compound	space group	theory	remark	average sound velocity v$_{m}$ [km s⁻¹]	fastest elastic wave speed in any crystal direction [km s⁻¹]	minimum acoustic velocity v$_{min}$ over all propagation directions [km s⁻¹]	Z$_{ac}$ (polycrystalline) [MRayl]	κ$_{min}$ (Cahill, 300 K) [W/(m·K)]
ThNiPN	P4/nmm	r2SCAN	metallic, and in good metals electrons carry most of the heat	2.76	5.38	2.16	39.7	0.77
BaSc$_{2}$Se$_{6}$Zr	R$\bar{3}$	r²SCAN+rVV10	-	2.42	4.46	1.73	17.2	0.46
NaSb$_{3}$Zn$_{4}$	R$\bar{3}$m	PBE	metallic, and in good metals electrons carry most of the heat	1.72	3.61	1.15	16.1	0.39
MoN$_{3}$Tc$_{4}$	P$\bar{6}$m2	PBEsol	metallic, and in good metals electrons carry most of the heat	4.76	8.08	3.97	79.8	1.42
Se$_{4}$TaTl$_{3}$	I$\bar{4}$3m	PBEsol	-	0.96	2.50	0.62	16.1	0.23
Cs$_{2}$HfI$_{6}$	Fm$\bar{3}$m	r²SCAN+rVV10	-	1.34	2.32	0.98	11.2	0.21
B$_{2}$CrFeO$_{6}$	R$\bar{3}$	r2SCAN	-	5.65	10.28	4.44	38.9	1.68
Nb2TiEuN4	#164	r2SCAN	metallic, and in good metals electrons carry most of the heat	4.91	7.88	3.99	61.7	1.40
Bi$_{2}$F$_{5}$K$_{3}$O$_{2}$	I4/mmm	r2SCAN	-	2.26	4.82	1.54	21.6	0.65
CsZnAs	P63/mmc	r²SCAN+rVV10	-	2.39	4.23	1.80	18.5	0.45
BiCs$_{2}$F$_{6}$Rb	Fm$\bar{3}$m	r2SCAN	-	0.89	3.76	0.44	13.4	0.34
NaMn2AlO6	C2/m	r²SCAN+rVV10	-	3.28	9.48	1.93	26.0	1.31